First-principles data

Within DFT (r2SCAN), a (010) slab of potassium manganese selenide K₂MnSe₂ (Ibam) is found to have a surface energy of 0.21 J/m². Ag₃In(PO₄)₂ (112̄) (C2/m) was studied in DFT (r2SCAN), where its surface energy equals 0.61 J/m². A (100) slab of MgNi₂ intermetallic (Fd3̄m) was studied in r2SCAN+rVV10, where its surface energy equals 2.07 J/m². A (110) slab of thallium copper tin telluride Tl₂Cu₂SnTe₄ (Fmm2) was studied in DFT (r2SCAN), where its surface energy equals 0.17 J/m². Within DFT (r2SCAN), a (113) slab of iron aluminum silicide Fe₃Al₂Si₄ (Cmcm) (without spin polarization) is found to have a surface energy of 1.92 J/m². A (110) slab of gold aluminum selenide AuAlSe₂ (P4₂/m) was studied in r2SCAN+rVV10, where its surface energy equals 0.41 J/m². LaCrTeO₆ (101̄3) (P3̄1c) was studied in r2SCAN+U (remark: may be polar), where its surface energy equals 1.26 J/m². A (213̄0) slab of Sc₃Ni₂Al₄ intermetallic (P6̄) (without spin polarization) was studied in DFT (r2SCAN), where its surface energy equals 1.80 J/m². Within DFT (r2SCAN), Sc₂Si₂O₇ (102̄) (P2₁/c) is found to have a surface energy of 0.94 J/m². ordered Mg₀.₂Cd₀.₈O (110) (I4̄) was studied in DFT (r2SCAN), where its surface energy equals 1.24 J/m². A (312̄) slab of hafnium zirconium oxide HfZr₂O (C2/c) was studied in DFT (LDA), where its surface energy equals 2.00 J/m². Within DFT (PBEsol), a (213̄2) slab of LaNi₃Cu₂ intermetallic (P6/mmm) (without spin polarization) is found to have a surface energy of 1.84 J/m². A (112̄1) slab of titanium nickel silicide Ti₂Ni₃Si (P6₃/mmc) (without spin polarization) was studied in DFT (PBEsol), where its surface energy equals 2.62 J/m². Within DFT (r2SCAN), the (100) surface of Cu8In7RhSe8S8 (C2) is found to have a surface energy of 0.48 J/m². The (10-11) surface of SmMn6Sn6 (P6/mmm) was studied in RPBE, where its surface energy equals 0.87 J/m². Within DFT (r2SCAN), a (112̄1) slab of Hf₂NiAl₃ intermetallic (P6₃/mmc) is found to have a surface energy of 2.03 J/m².